First-principles data

Compound; Space group; System; Theory; Remark; Result; measured
Mg2Zr5O12; P-1; -; r2SCAN+rVV10; -; "calculated density 5.24 g/cm³; decomposition energy (negative if stable) 49 meV atom⁻¹; cohesive energy 7.15 eV/atom"; -
SrAl₂S₄; Cccm; temperature: 300, grain: 20, mass of: Sr, mass: 300.0; Boltzmann equation in r2SCAN, with Sr's mass set to 300; -; "Tr(κ_ph)/3 at T = 300 K from the phonon Boltzmann equation at the r2SCAN level, with one atomic species assigned a different mass 4.11 W m⁻¹ K⁻¹; phonon thermal conductivity κ_ph in the highest-κ direction at 300 K, from the Boltzmann equation with r2SCAN and a modified mass for one element 8.44 W m⁻¹ K⁻¹; minimum over directions of the lattice thermal conductivity κ_l at 300 K from r2SCAN Boltzmann transport with mass substitution on one element 1.95 W m⁻¹ K⁻¹; ratio of κ_ph along the most conductive direction to that along the least conductive at 300 K with one element assigned a different mass (Boltzmann transport, r²SCAN meta-GGA) 4.33; direction-averaged κ_L at 300 K without isotope scattering (r2SCAN phonon BTE, modified atomic mass for one element) 4.16 W m⁻¹ K⁻¹; mean phonon Γ/ω at 300 K (r2SCAN BTE, atomic mass of one species altered) 1.70 %"; -
Ba₂In₂O₅; Ima2; -; r²SCAN; -; "calculated density 6.33 g/cm³; decomposition energy (negative if stable) 1 meV atom⁻¹; cohesive energy 4.88 eV/atom"; -
Mo2GaC MAX phase; P63/mmc; compare: mixture; BEEF-vdW; -; "BEEF-vdW formation energy -0.102 eV/atom; standard deviation σ_BEEF of the formation energy E_f 0.127 eV/atom; ensemble spread of the energy of decomposition into competing phases 29 meV atom⁻¹; fraction of the ensemble in which it is lower in energy than the mixture of competing phases 38 %"; -
orthorhombic SmAlO₃; -; -; HSE06; -; κ_L along the highest-κ_L direction (BTE, HSE06, 300 K) 10.22 W m⁻¹ K⁻¹; -
Mg₂VI₆; C2/m; -; r2SCAN+U+rVV10; the magnetic order is undecided; magnetic moment per atom 0.3 μB/atom; -
Cu₃MgFe₂O₈; C2/m; -; r2SCANh; -; formation enthalpy -1.4 eV/atom; -
Mg₄Te₃Se; Pmm2; temperature: 600, bands: hse06, carriers: holes, doping: 19; AMSET without the carriers' screening of phonons (r2SCAN's bands fitted to HSE06's, with spin-orbit coupling); -; "thermoelectric power from AMSET for 10¹⁹ holes/cm³ at 600 K 418 uV/K; (S²σ)_max for hole doping (AMSET, T = 600 K) 4.2 μW/(cm K²); maximum p-type power factor along the best axis at 600 K from AMSET 7.1 μW/(cm K²); AMSET p-type PF_best/PF_worst at 600 K and the optimal doping for the best axis 3.5; dimensionless figure of merit at 600 K, optimized over hole concentration, for an assumed phonon thermal conductivity 0.22"; -
Mg3Fe8Cd; R3m; double counting: fixed, bands: r2scan, kelvin: 600, wavelength: 5000; r2SCAN+DMFT at 600 K with a fixed double counting, paramagnetic, from the conductivity under 0.5 eV; -; DMFT plasma frequency from the optical conductivity below 0.5 eV 4.61 eV; -
Sc₄SnN₃; P6₃/mmc; -; r²SCAN; -; magnetic moment per atom 0.0 μB/atom; -
GaAlN₂; P3m1; -; PBEsol, with HSE06's band energies; -; "share of electron resistivity from LA and TA phonon scattering (nearest 5%) 30 %; electron momentum relaxation time 160 fs; electron mobility along the highest-mobility axis (full matrix elements) 1200 cm²/(V s); abs(S) at n_e = 10¹⁸ cm⁻³ (same model) 290 uV/K; n-type density-of-states effective mass from HSE06 bands 0.25 m_0; μ_n in the basal plane of a hexagonal, trigonal or tetragonal structure 1200 cm²/(V s)"; -
CuMg₂AlTe₄; I4̄2m; -; HSE06 with spin-orbit coupling; -; calculated energy band gap 2.3 eV; -
Na₂ZnGeO₄; Pc; temperature: 300, mass of: Na, mass: 2.0; Boltzmann equation in the hybrid HSE06, with Na's mass set to 2; -; "orientationally averaged κ_ph at T = 300 K from the BTE with HSE06 force constants and an artificial mass for one element 12.03 W m⁻¹ K⁻¹; maximum directional κ_lat at T = 300 K from the phonon BTE with HSE06 force constants and an artificial mass for one element 13.08 W m⁻¹ K⁻¹; smallest principal value of the HSE06 BTE lattice thermal conductivity tensor at 300 K with the mass of one element artificially altered 10.41 W m⁻¹ K⁻¹; κ_L,max/κ_L,min at 300 K (HSE06 phonon BTE, mass of one element altered) 1.26; average isotopically pure lattice thermal conductivity at 300 K (BTE, HSE06, atomic mass of one element changed) 12.31 W m⁻¹ K⁻¹; mean relative phonon linewidth at 300 K (BTE, HSE06, one element's mass changed) 1.87 %"; -
Ti₂Ni₃Cu₃; R32; -; r²SCAN; -; "line resistivity at 8 nm linewidth and 300 K (square cross-section, r2SCAN with any spin-orbit coupling correction) 45.6 uOhm cm; Drude momentum relaxation time of electrons at 300 K in r2SCAN, with any spin-orbit coupling correction included 17.2 fs; ρ_ph(77 K) from Ziman's formula (r2SCAN, with any SOC correction) 4.62 uOhm cm; plasma frequency (r2SCAN, with any SOC correction) 3.01 eV; phonon-limited temperature coefficient of resistivity α (300 K) 0.369 % per K; r2SCAN electrical resistivity anisotropy ratio (max/min, including any SOC correction) 1.64"; -
defect chalcopyrite CdGa₂S₄; -; -; DD-r2SCANH with spin-orbit coupling; -; calculated energy band gap 3.9 eV; band gap 3.44 eV (defect chalcopyrite, 298 K)
LiRhHfO₄; Imma; -; HSE06; -; formation enthalpy -2.3 eV/atom; -